First-principles data

CrHf2N3 (Immm, No. 71), under biaxial strain of +0.75% in the (001) plane; r2SCAN; lowest zone-centre optic mode frequency (negative when imaginary) 131.6 1/cm
AuLaS2 (P2_1/m, No. 11), +1.2% uniaxial deformation along [100]; HSEsol; computed band-gap energy 2.2 eV
NaSSeY (Cmmm, No. 65); r2SCAN-L; formation enthalpy -1.9 eV atom⁻¹
AsPRu (Pmn2_1, No. 31); TPSS (remark: doubtful: it includes the strain energy of another functional's geometry); formation enthalpy -0.5 eV atom⁻¹